Calculated properties

The reaction Si-N + HBr → Si-Br + H-N of one molecule with one Si-N bond in Si<sub>40</sub>O<sub>40</sub>N<sub>18</sub>C<sub>10</sub>H<sub>14</sub> model of amorphous SiOCN with 11 at.% hydrogen (at one 1.69 Å bond picked for a low transition state, with the attacked Si bonded to 2 O and 2 N, and the leaving N to 1 H and 2 Si at angles of 117° and 135° to the bond) was studied in transition-state theory on r2SCAN+rVV10 (remark: not checked against measurements; the glass is a bond-switching model; the highest of 2 saddles; the attacked bond doesn't fully break; no tunnelling or back reaction), where its pre-exponential factor including the ZPE term at 25 °C (log10 of the value in s⁻¹) equals 10.0, its log₁₀ of the elementary-step rate constant in s⁻¹ once the molecule has reached the bond, at 400 °C equals 7.1, its log10 of the reaction rate per bond in s⁻¹ at 400 °C, in equilibrium with the gas at 1 bar equals 3.3, its pre-exponential factor including the ZPE term at 400 °C (log10 of the value in s⁻¹) equals 11.0, its log₁₀ of the elementary-step rate constant in s⁻¹ once the molecule has reached the bond, at 900 °C equals 9.0 and its log10 of the reaction rate per bond in s⁻¹ at 900 °C, in equilibrium with the gas at 1 bar equals 4.0.

An O atom (bonded to C, and to Al of the surface; accepting an H bond from O) of intact adsorbed acetylacetone (enol) on clean (1-102) face of Al<sub>2</sub>O<sub>3</sub> in the alpha phase (coverage 0.82 per nm²) was studied in HSE06 ΔSCF on r2SCAN+rVV10 geometries (remark: at best metastable, as a reacted form is lower), where its O 1s core-level binding energy (CLBE, from the surface's pre-adsorption vacuum level, aligned to one measured peak) equals 538.29 eV and its O 1s CLS relative to the substrate component equals 2.38 eV.

An O atom (bonded to 3 Ga and 1 Zn at 1.91 to 2.17 Å) in amorphous In-Ga-Zn-O (In:Ga:Zn = 1:4:1) (defect-free, quenched sample 7) was studied in LAK on r2SCAN geometries (remark: such values missed their lab check; a learned potential made the glass), where its ¹⁷O C_Q equals -1.41 MHz.

Within r2SCAN with semicore states, an O atom (bonded to 5 Zn at 1.87 to 2.22 Å) in amorphous In-Ga-Zn-O (In:Ga:Zn = 1:3:6) (defect-free, quenched sample 7) (remark: such values missed their lab check; a learned potential made the glass) is found to have a ¹⁷O C_Q of 3.50 MHz.

the reaction IrCp(CO)2* → Ir(CO)2* + (Cp)* on Ir(211) precovered with 7.7 O per nm² (1.82 nm² cell) was studied in RPBE//rev-vdW-DF2 (remark: the barrier may be too high, as the path starts above the reactants' lowest state; no saddle was found on the path), where its top of the proposed energy profile, with the gas-phase reactant as the zero of energy equals 1.15 eV.

Within DD-PBE0 on HSE06 geometries, the fluorine-titanium pair (F<sub>O</sub>–Ti<sub>Hf</sub>) in ordered Hf<sub>0.5</sub>Zr<sub>0.5</sub>O<sub>2</sub> (Pc) (polar orthorhombic phase, Hf and Zr in alternate (001) planes, charge +2, spin 1/2, on the O site with 1 Hf and 2 Zr at a mean 2.11 Å, about C1 symmetry, nucleus: F with 2 Zr at 2.11 to 2.24 Å and 1 Ti at 2.44 Å, part of the defect, 2.75 Å from the atom with the most spin) is found to have a ¹⁹F isotropic hfc constant of -9.19 MHz, a ¹⁹F dipolar hyperfine coupling T (A∥ = A<sub>iso</sub> + 2T) of 1.48 MHz and a local spin population from Voronoi analysis of -0.002 electrons.

Au migration by the vacancy mechanism in Ni3Si (Pm-3m) (on Ni's site, paired with a vacancy of Ni) was studied in optB86b-vdW on r2SCAN geometries (remark: not checked against measurements; an upper bound; activation energies built on it missed their lab check), where its E<sub>m</sub> (3D) equals 1.20 eV and its peak energy of the highest impurity–vacancy exchange step, measured from the most strongly bound impurity–vacancy pair equals 0.55 eV.

an O vacancy with added Se near the interface of amorphous SiO2 on amorphous InGaZnO4 (1.3 Å into the amorphous InGaZnO4 from interface 1) was studied in HSE (remark: one site in one model; a lower structure may be missing; the passivant doesn't stay bonded at the defect; includes a wider rearrangement of the stack; an unsure charge correction; not checked against measurements), where its passivation reaction energy (negative if exothermic) exchanging atoms with trigonal Se (Fermi level at mid-gap of amorphous InGaZnO4) equals -0.64 eV and its reaction energy of defect + H<sub>2</sub>Se → passivated defect + H<sub>2</sub> (negative if exothermic), Fermi level at mid-gap of amorphous InGaZnO<sub>4</sub> equals -0.65 eV.

Within rev-vdW-DF2, the band of the symmetric N-H stretch of weakly hydrogen-bonded NH2 bonded to Si (6 modes per cell) at the reacting site before the step N-H* + HfBr4 → N-HfBr3* + HBr on β-Si<sub>3</sub>N<sub>4</sub>(0001) with surface densities of 6.0 nm⁻² for NH<sub>2</sub> and 6.0 nm⁻² for NH (1.5 nm² cell) (remark: not checked against measurements) is found to have an infrared intensity I<sub>⊥</sub> (per cell, field perpendicular to the surface plane) of 0.3 km/mol.

Within G0W0@ωB97X-D3(BJ)//ωB97X-D3(BJ), gaseous SiCl2(OMe) (name: dichloro(methoxo)silicon) (remark: not checked against measurements) is found to have a BE of occupied level 1 (levels counted from the highest, degeneracies grouped) of 8.9 eV, a BE of occupied level 2 (levels counted from the highest, degeneracies grouped) of 11.8 eV, a BE of occupied level 3 (levels counted from the highest, degeneracies grouped) of 11.9 eV, a BE of occupied level 4 (levels counted from the highest, degeneracies grouped) of 12.0 eV, a BE of occupied level 5 (levels counted from the highest, degeneracies grouped) of 12.2 eV and a BE of occupied level 6 (levels counted from the highest, degeneracies grouped) of 12.6 eV.

the gas-phase protolysis Ir(EtCp)(CO)2 + HCOOH → Ir(HCOO)(CO)2 + EtCpH (EtCpH: 1-ethylcyclopentadiene) was studied in ωB97M-V//ωB97X-D3(BJ) (remark: this method missed its lab check on transition metals' reaction enthalpies), where its enthalpy of reaction at 298 K equals 69.3 kJ/mol, its ΔG<sub>rxn</sub> (100 °C, 1 bar) equals 68.0 kJ/mol, its ΔG<sub>rxn</sub> (200 °C, 1 bar) equals 67.2 kJ/mol, its ΔG<sub>rxn</sub> (300 °C, 1 bar) equals 66.3 kJ/mol and its ΔG<sub>rxn</sub> (400 °C, 1 bar) equals 65.4 kJ/mol.

Within GGA-PBEsol, HfO<sub>2</sub>:(Ba,Ta) in the polar Pca2₁ phase, on 6.25% and 12.5% of cation sites respectively (stress-free, one quasi-random Hf26Ta4Ba2O64 cell, lowest unconstrained path found for polarization reversal in 32 formula units) (remark: not checked against measurements) is found to have a barrier height for polarization switching of 20.9 meV per formula unit.

A gold substitutional on gallium (Au<sub>Ga</sub>) in monoclinic gallium(III) oxide (octahedral Ga site, neutral, 1e20 defects/cm³) was studied in HSE06 (partly with r2SCAN force constants) + T-matrix and Boltzmann transport (remark: the same calculation in r2SCAN missed its lab check; the longest shear waves are probably too slow), where its average phonon-defect scattering rate at 1 THz equals 0.54 ns⁻¹.

Within HSE06 on r2SCAN geometries, a Ga atom (bonded to 4 O; 2.52 Å from the defect) at interstitial H (charge -1; as a hydroxyl; nearest metals Ga at 2.4 Å, Ga at 2.5 Å, Ga at 2.5 Å, Ga at 2.6 Å and Zn at 2.6 Å) in amorphous Ga-Zn oxide (Ga:Zn = 5:1) (remark: such values missed their lab check; a learned potential made the glass; metals trap two of the electrons; includes a lasting rearrangement of the glass) is found to have a gallium-71 quadrupolar coupling C_Q of 17.6 MHz.

Within r²SCAN, polar orthorhombic Hf<sub>0.5</sub>Zr<sub>0.5</sub>O<sub>2</sub> (space group Pca2_1) with 6.25% of the cations replaced by La and 3.12% of the anions replaced by Cl (stress-free, one quasi-random Hf15Zr15La2O62Cl2 cell, lowest unconstrained path found for polarization reversal in 32 formula units) (remark: not checked against measurements) is found to have a barrier height for polarization switching of 41.1 meV per formula unit.

Within GGA-PBEsol, C on Ge's site next to interstitial H in diamond-cubic Ge (Fd-3m) (at the measured lattice, charge 0, C3v symmetry, local vibrational mode: the highest of 4, mainly a stretch of C-H) is found to have a vibrational wavenumber in the harmonic approximation using a cell with 64 sites and a single k point of 2599 cm⁻¹.

Within r²SCAN, an O atom (bonded to 2 In and 2 Zn; 2.55 Å from the defect) at an O vacancy with one H 2.1 Å away (charge -1; as H on metal; the missing O was bonded to 2 In and 2 Zn; the metals nearest to the vacant site are In at 1.4 Å, Zn at 2.2 Å, Zn at 2.6 Å, Zn at 2.7 Å and In at 2.7 Å) in amorphous In-Ga-Zn-O (In:Ga:Zn = 5:1:6) (remark: such values missed their lab check; a learned potential made the glass; the structure isn't a minimum in HSE06; it may ionize in a larger cell; metals trap two of the electrons, and in HSE06 such forms are almost never as stable as charge +1) is found to have a ¹⁷O C_Q of 1.97 MHz and an electric field gradient asymmetry parameter of 0.84.

Within r2SCAN on HSE06 geometries, the boron-silicon pair (B<sub>Al</sub>–Si<sub>Al</sub>) in w-aluminum nitride (charge 0, spin 1/2, about C1 symmetry) is found to have a sum of Al atomic spin populations of 0.27 electrons, a sum of B atomic spin populations of 0.48 electrons, a sum of N atomic spin populations of 0.25 electrons and a sum of Si atomic spin populations of 0.00 electrons.

Within r2SCAN-D4/SMD//B3LYP-D4, the aqueous cleavage of the Si-N bond of Si(NHSiH3)2(OH)-NHSiH3 (a cluster model of silicon nitride) by water (helped by acetic acid) (3 further explicit waters, etchant at 1 mol/L, associative path) (remark: this method missed its lab check; ωB97M-V's Si-N barriers are far below those from measured etch rates) is found to have an effective activation Gibbs energy at 25 °C (maximum rise above the lowest preceding minimum, reactants included) of 56.2 kJ/mol and a base-10 logarithm of the per-bond Eyring rate in s⁻¹ at 25 °C and an etchant concentration of 1 mol L⁻¹ of 3.0.

Within r2SCAN on HSE06 geometries, F on O's site next to F on O's site in alpha-quartz GeO2 (P3121) (charge -1, spin 1/2, about C1 symmetry, nucleus: O with 2 Ge at 1.72 to 1.82 Å, 4.06 Å from the atom with the most spin) (remark: this charge is never the stable one; in a test radical the isotropic part was over 25% off the all-electron value) is found to have an isotropic part of the ¹⁷O hyperfine tensor of -49.8 MHz and an A<sub>dip</sub>(¹⁷O) (A∥ = A<sub>iso</sub> + 2A_dip) of -12.1 MHz.

Within r2SCAN ΔSCF on r2SCAN+rVV10 geometries, a surface Hf atom (bonded to 5 O, and to F of the adsorbate; 0.9 Å below the adsorbate-free surface's top heavy atom; one of 2 alike) beside reacted F2 (split into 2 × F (on Hf)) on bare monoclinic HfO2(001) (coverage 0.95 per nm²) (remark: its lab check passed, but had no case like this; the surface is metastable, as it has a lower form; other products may be lower; less sure for a transition metal in a compound) is found to have a Hf 4f7/2 CLS relative to the substrate component of 0.36 eV, an initial-state part of BE(Hf 4f7/2) − BE(substrate Hf 4f7/2) of 0.13 eV and a final-state contribution to the Hf 4f7/2 core-level shift relative to the substrate peak of 0.23 eV.

Within r²SCAN, Mo at the coincidence interface of Cu(111) with Ti-terminated TiN(111) (most stable site, one solute atom per 0.66 nm², matched at 4:3 surface cells, rotated by 30°, TiN strained by -2.4% and -2.4%) (remark: an idealized interface, with no sites tried inside the TiN) is found to have a nearest Ti neighbor distance of the Mo solute of 2.42 angstrom, a nearest Cu neighbor distance of the Mo solute of 2.51 angstrom, a Bader charge on the Mo solute atom of 0.03 e, a magnetic moment of the Mo solute (Hirshfeld) of 0.00 μ_B and a Voronoi atomic volume of segregated Mo of 13.1 Å^3.

Within r2SCAN+rVV10//rev-vdW-DF2, atomic H on mixed-terminated (Al/Ir) IrAl(110) precovered with 2.9 CH<sub>2</sub>CHCH<sub>2</sub> species per nm² (1.02 nm² cell) (remark: the same calculation in rev-vdW-DF2 missed its lab check on clean surfaces) is found to have a formation energy relative to H<sub>2</sub>(g) of -0.83 eV and a ΔΔE_ads vs. clean surface (positive = weaker binding) of -0.09 eV.

gaseous V(NtBu)I2 (name: (tert-butylimido)diiodovanadium) was studied in ωB97M-V//ωB97X-D3(BJ) (remark: not checked against measurements), where its ionization energy (adiabatic) equals 8.41 eV.

Within PBEsol on HSE06 geometries, a substitutional silver dopant (Ag<sub>C</sub>) in cubic diamond (carbon) (charge 0, spin 3/2, about Td symmetry, nucleus: C with 4 C at 1.52 to 1.54 Å, 5.06 Å from the atom with the most spin, mean of 12 alike) is found to have a carbon-13 contact hyperfine coupling of 2.11 MHz, a dipolar ¹³C hyperfine coupling constant T (A∥ = a<sub>iso</sub> + 2T) of 0.48 MHz and a local spin population from Voronoi analysis of 0.009 electrons.

Ga_As near the Al<sub>2</sub>O<sub>3</sub>/In<sub>0.5</sub>Ga<sub>0.5</sub>As(110) interface (5.1 Å into the In0.5Ga0.5As from interface 1, the upper (110) face of In0.5Ga0.5As against Al2O3, at a site bonded to 2 Ga + 2 In) was studied in HSE (remark: one site in one model; this method missed its lab check), where its Franck–Condon (vertical) charge transition level, -1 → 0, above the In<sub>0.5</sub>Ga<sub>0.5</sub>As valence band edge equals 0.06 eV, its lattice relaxation energy following the vertical -1 → 0 transition equals 0.23 eV and its mass-weighted atomic displacement on charge capture or emission, ΔQ (0/-1) equals 4.7 amu^½ Å.

A Ga atom (bonded to 4 O; 3.78 Å from the defect) at interstitial H (charge -1; as H on metal; nearest metals Ga at 1.5 Å, In at 2.3 Å, Ga at 3.2 Å, In at 3.3 Å and Ga at 3.3 Å) in amorphous indium gallium oxide with an atomic In:Ga ratio of 1:1 was studied in HSE06 on r2SCAN geometries (remark: such values missed their lab check; a learned potential made the glass; usually not the lowest form at this charge), where its gallium-71 quadrupolar coupling C_Q equals -10.1 MHz.

Within HSE06 ΔSCF on r2SCAN+rVV10 geometries, an O atom (in O2; bonded to O, and to Si of the surface) of reacted O2 (turned into CH3O2 (with CH3 from the slab, on Si)) on amorphous SiO2 with 2.1 OSiMe3 and 2.1 OH per nm² (coverage 0.69 per nm²) (remark: not checked against measurements; one small patch, and a learned potential made the glass; the surface is metastable, as it has a lower form; other products may be lower) is found to have an O 1s binding energy shift relative to O bonded to 2 H in gas-phase H<sub>2</sub>O of -2.20 eV.

Within harmonic transition-state theory on RPBE//rev-vdW-DF2, SiCl<sub>2</sub>F<sub>2</sub>* → SiCl<sub>2</sub>F* + F* on Si/Ti-terminated Ti<sub>5</sub>Si<sub>3</sub>(0001) (remark: the program warned about an electronic state; the barrier may be too low, as DFT didn't follow the whole path; it probably has a faster way to split) is found to have a log10 of the rate constant of the forward reaction in s⁻¹ at 200 °C of 11.2, a log10 of the rate constant of the forward reaction in s⁻¹ at 300 °C of 11.5, a log10 of the rate constant of the forward reaction in s⁻¹ at 400 °C of 11.7, a log10 of the reverse rate constant in s⁻¹ at 300 °C, per site at unit coverages of -0.2 and a log10 of the reaction probability per incident gas molecule at 300 °C of 0.0.

initially bare In0.5Ga0.5As(110), after adsorbing 12.3 Cl per nm² (1.46 nm² cell) was studied in HSE06//r2SCAN+rVV10 (remark: a rebuilt layer, which a real surface needn't reach; r2SCAN+rVV10 missed its lab check on level shifts; the alloy is an ordered stand-in), where its slab VBM vs. vacuum equals -6.93 eV and its LUMO level of the slab relative to vacuum equals -5.51 eV.

the reaction CH4* → CH3* + H* on Si-terminated PtSi(011) (axes b < a < c) precovered with 3.8 CH3 per nm² (1.58 nm² cell) was studied in rev-vdW-DF2, where its breaking C-H bond distance at the TS equals 1.39 angstrom, its imaginary frequency of the transition state (magnitude, rigid slab) equals 1186 cm⁻¹, its net atomic Bader charges summed over the adsorbate in the transition state equals -0.22 e and its E<sub>ZPE</sub>(TS) − E<sub>ZPE</sub>(IS) equals -0.12 eV.

Within r²SCAN, an O atom (bonded to 3 In and 1 Zn; 3.51 Å from the defect) at an O vacancy holding one H (charge -1; as H on metal; the missing O was bonded to 4 In; nearest metals In at 1.7 Å, In at 2.4 Å, In at 2.4 Å, In at 2.8 Å and Zn at 3.4 Å) in amorphous indium zinc oxide with an atomic In:Zn ratio of 5:1 (remark: such values missed their lab check; a learned potential made the glass; metals trap two of the electrons, and in HSE06 such forms are almost never as stable as charge +1) is found to have a ¹⁷O C_Q of -1.32 MHz and an electric field gradient asymmetry parameter of 0.33.